LaO6PtSr2 in P2_1/c by r²SCAN => resistivity times mean free path along worst axis 166 ×10⁻¹⁶ Ω m², spin polarisation of current -100 %
RhSnTe4 in C2/m by r2SCAN+rVV10 => resistivity times mean free path along worst axis 54.0 ×10⁻¹⁶ Ω m²
Hf3Sc in Pmm2 by r²SCAN => resistivity times mean free path along worst axis 29.0 ×10⁻¹⁶ Ω m²
BaIn4Pt2Rh in R-3m by r²SCAN => resistivity times mean free path along worst axis 50.6 ×10⁻¹⁶ Ω m²
Au12Zn6Ge in R-3 by r²SCAN => resistivity times mean free path along worst axis 16.2 ×10⁻¹⁶ Ω m²
Ti8WSb2 in Immm by r²SCAN => resistivity times mean free path along worst axis 67.7 ×10⁻¹⁶ Ω m²
Fe3MnZr2 in R-3m by r²SCAN => resistivity times mean free path along worst axis 24.1 ×10⁻¹⁶ Ω m², spin polarisation of current 36 %
InSc6Sn in P4/mmm by r²SCAN => resistivity times mean free path along worst axis 24.7 ×10⁻¹⁶ Ω m², spin polarisation of current 28 %
CGaHf3 in Cmcm by r²SCAN => resistivity times mean free path along worst axis 28.0 ×10⁻¹⁶ Ω m²
Zr4C2Bi in R-3m by r²SCAN => resistivity times mean free path along worst axis 42.4 ×10⁻¹⁶ Ω m², spin polarisation of current -4 %
AgBa2Si in Amm2 by r²SCAN => resistivity times mean free path along worst axis 88.5 ×10⁻¹⁶ Ω m², spin polarisation of current -5 %
HfP2Sc in I4_1/amd by r²SCAN => resistivity times mean free path along worst axis 16.7 ×10⁻¹⁶ Ω m²
Sr3CaAs2N in Immm by r2SCAN+rVV10 => resistivity times mean free path along worst axis 124 ×10⁻¹⁶ Ω m²
Ni7GaP2 in I4/mmm by r²SCAN => resistivity times mean free path along worst axis 17.6 ×10⁻¹⁶ Ω m²
BiNi12Sn3 in P4/mmm by r²SCAN => resistivity times mean free path along worst axis 50.0 ×10⁻¹⁶ Ω m²
TiPd8Cu2 in C2/m by r²SCAN => resistivity times mean free path along worst axis 21.9 ×10⁻¹⁶ Ω m²